Simulation summary

C12H14N2O4S (Pc, #7)
functional: r2SCAN + spin-orbit coupling
VB spin splitting: 0.00 meV
spin-orbit-induced spin splitting in the conduction band: 0.00 meV

Rh5Mn3 (Amm2, #38)
functional: DFT-r2SCAN
mean Bader charge on manganese atoms: 0.78 e
mean Bader charge on rhodium atoms: -0.47 e

GaAuRb2Cl6 (P1, #1)
functional: r2SCAN+rVV10
average volume of rubidium atoms by Bader partitioning: 29.0 Å³
average volume of gold atoms by Bader partitioning: 32.3 Å³
average volume of gallium atoms by Bader partitioning: 10.8 Å³
average volume of chlorine atoms by Bader partitioning: 32.7 Å³

Hf3Ti2Bi4 (C2/m)
functional: DFT-r2SCAN
net magnetic moment μ: 0.0 μB/atom

RuPt2Al4 (R-3m)
functional: DFT-r2SCAN
reflectance (λ = 450 nm): 48 %
reflectance (λ = 550 nm): 50 %
reflectance (λ = 633 nm): 41 %
reflectance (λ = 650 nm): 39 %

RhMg2Li3O6 (C2/m, #12)
functional: DFT-r2SCAN
calculated E_g (direct): 0.11 eV

Ba3Pb(SO4)4 (Pm)
functional: DFT-r2SCAN
mean Bader charge on barium atoms: 1.72 e
mean Bader charge on lead atoms: 1.62 e
mean Bader charge on sulfur atoms: 4.06 e
mean Bader charge on oxygen atoms: -1.44 e

Al4Ni12C (P4/mmm, #123)
functional: DFT-r2SCAN
slope of ln(magnetic moment) vs. ln(volume): 2.83
bulk modulus: 201 GPa

MoPbRbO5 (C2/c, #15)
functional: DFT-r2SCAN
mean Bader charge on rubidium atoms: 0.89 e
mean Bader charge on lead atoms: 1.78 e
mean Bader charge on molybdenum atoms: 2.68 e
mean Bader charge on oxygen atoms: -1.07 e

GaTaZr (Fmmm, #69)
functional: DFT-r2SCAN
ħω_p (intraband, unscreened): 3.26 eV
lowest bare plasma energy over all polarisations: 2.82 eV
first (lowest) plasmon energy: 17.82 eV
solar absorptance of an opaque sample: 44 %
light transmittance τ_v of a 10 nm layer: 23 %
spectral width of the hyperbolic regime: 0.00 eV

VBiEuO5 (P-1, #2)
functional: DFT-r2SCAN
V_zz at the Eu nucleus: 7.33 ×10²¹ V/m²
Eu-site field-gradient asymmetry parameter: 0.81
magnitude of the Eu quadrupole coupling constant: 160 MHz
highest ν_NQR(Eu): 43.7 MHz
V_zz at the Bi nucleus: -66.4 ×10²¹ V/m²
Bi-site field-gradient asymmetry parameter: 0.28

Cd2RbCsSb2 (P4mm, #99)
functional: DFT-HSE06
calculated band-gap energy (incl. SOC): 0.00 eV

C16H10N4O4 (P-1, #2)
functional: DFT-HSE06
calculated E_g (direct): 4.09 eV
calculated band-gap energy (incl. SOC): 4.09 eV

Ga2Pd4La (P4_2/mnm, #136)
functional: DFT-r2SCAN
V_zz at the La nucleus: 2.27 ×10²¹ V/m²
La-site field-gradient asymmetry parameter: 0.62
magnitude of the La quadrupole coupling constant: 11.3 MHz
highest ν_NQR(La): 2.32 MHz
V_zz at the Pd nucleus: -4.32 ×10²¹ V/m²
Pd-site field-gradient asymmetry parameter: 0.23

La3Pt2Zn9 (Immm)
functional: DFT-r2SCAN
DOS at the Fermi level: 0.42 per eV per atom

apatite-type strontium chlorophosphate
functional: DFT-r2SCAN
V_zz at the P nucleus: 0.53 ×10²¹ V/m²
P-site field-gradient asymmetry parameter: 0.11
V_zz at the Cl nucleus: 3.06 ×10²¹ V/m²
Cl-site field-gradient asymmetry parameter: 0.00
magnitude of the Cl quadrupole coupling constant: 6.05 MHz
highest ν_NQR(Cl): 3.03 MHz

CaLiNaI4 (Imma, #74)
functional: r2SCAN+rVV10
volume per atom: 36 Å³ per atom

Ba4GaGe3 (Pmm2)
functional: DFT-r2SCAN
net magnetic moment μ: 0.1 μB/atom

ZrHf2B6 (P6/mmm, #191)
functional: DFT-r2SCAN
minimum B–B interatomic distance: 1.82 Å
nearest-neighbour Hf–B distance: 2.51 Å
nearest-neighbour Zr–B distance: 2.55 Å

CrWV2 (Fm-3m, #225)
functional: DFT-r2SCAN
ratio of absorption cross-section to particle volume for a small sphere suspended in water at wavelengths of 400 to 700 nm: 9.3 μm²/μm³
ratio of absorption cross-section to particle volume for a small sphere suspended in water at wavelengths of 700 to 1350 nm: 3.9 μm²/μm³

VMnMgF6 (P4_2nm, #102)
functional: r2SCAN+U
average spin moment m_s per Mn site including the moments it induces: 5 μ_B
average spin moment m_s per V site including the moments it induces: 3 μ_B

SrNa3 (Immm, #71)
functional: DFT-r2SCAN
rigidity modulus: 4.5 GPa
elastic modulus: 11.6 GPa
Poisson's ratio: 0.28
mass density: 1.50 g cm⁻³
bulk modulus: 8.9 GPa
universal anisotropy index A^U: 1.3

Ca6Cu2Sn (Immm)
functional: DFT-r2SCAN
DOS at the Fermi level: 0.50 per eV per atom

Ga6Zr2Sc (P6/mmm, #191)
functional: DFT-r2SCAN
product of resistivity and electron mean free path along the least favourable axis: 28.5 ×10⁻¹⁶ Ω m²

Sc6ZnSe5 (C2/m, #12)
functional: DFT-r2SCAN
interband contribution to ε_2 at 0.5 eV: 21
interband contribution to ε_2 at 0.75 eV: 15
interband contribution to ε_2 at 1 eV: 20
interband contribution to ε_2 at 1.25 eV: 17
interband contribution to ε_2 at 1.5 eV: 14
interband contribution to ε_2 at 2 eV: 9.1

VLi4N3 (Ibca, #73)
functional: DFT-r2SCAN
V 3d orbital occupancy per atom: 3.2
mean energy of the filled vanadium 3d states measured from the valence band edge: -2.53 eV
N 2p orbital occupancy per atom: 4.5
mean energy of the filled nitrogen 2p states measured from the valence band edge: -1.80 eV

Ti5Au2Si2 (Cmce)
functional: DFT-r2SCAN
product of resistivity and electron mean free path along the least favourable axis: 49.2 ×10⁻¹⁶ Ω m²

AgInCr4S8 (F-43m)
functional: DFT-r2SCAN
Curie temperature (Tc): 90 K
magnetic ordering temperature in the mean-field approximation: 252 K
Curie–Weiss temperature: 252 K
spin wave (SW) bandwidth W_SW: 68 meV
spin wave stiffness D: 26 meV Å²
exchange stiffness parameter: 0.47 pJ/m

chromium arsenate (Cmmm, #65)
functional: DFT-HSE06
calculated E_g (direct): 3.30 eV

NaZn3H2As3O12 (C2/c, #15)
functional: DFT-HSE06
calculated band-gap energy: 4.6 eV

La3Ag4Al2 (C2/m)
functional: DFT-r2SCAN
ratio of absorption cross-section to particle volume for a small sphere suspended in water at wavelengths of 400 to 700 nm: 27 μm²/μm³
ratio of absorption cross-section to particle volume for a small sphere suspended in water at wavelengths of 700 to 1350 nm: 5.5 μm²/μm³

Lu2GeO5 (P2_1/c, #14)
functional: r2SCAN shifted to the HSE06 gap
photon energy at which the direct absorption coefficient reaches 1 μm⁻¹: 5.54 eV
calculated optical absorption onset relative to E_g: 0.07 eV
photon energy at which the direct absorption coefficient reaches 10 μm⁻¹: 6.61 eV
direct contribution to the absorption coefficient at 589 nm: 0.00 per μm
ideal solar cell efficiency for a 0.5 μm thick absorber with direct absorption only: 0.0 %